Computed values

Calculations on interstitial Ar in rhombohedral BaTiO3 (space group R3m) with DD-RSH-CAM (remark: the carriers may be the host's own; a lower state may be missing; the guest may have taken a host atom's site; this method missed its lab check on levels) yield a zero-phonon line (ZPL) for electron capture at q = +3 of 3.81 eV, a lattice relaxation energy for electron capture by the +3 charge state of 1.33 eV, an average vibrational quantum for electron capture by a centre of charge +3 of 118 meV, a classical electron capture barrier for charge state +3 of 1.16 eV, an emission maximum assuming radiative electron capture by a center of charge +3 of 2.48 eV and an emission FWHM at 300 K for electron capture in charge state +3 of 0.94 eV.
With DD-RSH-CAM, we obtain for nitrogen-site arsenic (As_N) in h-boron nitride a zero-phonon line (ZPL) for electron capture at q = +1 of 5.47 eV, a lattice relaxation energy for electron capture by the +1 charge state of 0.59 eV, an average vibrational quantum for electron capture by a centre of charge +1 of 111 meV, a classical electron capture barrier for charge state +1 of 10.14 eV, an emission maximum assuming radiative electron capture by a center of charge +1 of 4.88 eV and an emission FWHM at 300 K for electron capture in charge state +1 of 0.61 eV.